According to PBEsol ΔSCF on r²SCAN+rVV10 geometries, a surface Ga atom (bonded to 3 O, and to Co of the adsorbate; 1.9 Å below the adsorbate-free surface's top heavy atom) beside intact adsorbed CoCp(CO)2 on clean a-InGaZnO4 slab (0.86 nm⁻² coverage) (remark: its lab check passed, but had no case like this; one small patch, and a learned potential made the glass; a bond of the surface opens) has a Ga 2p3/2 core-level shift with respect to the substrate line of -0.37 eV.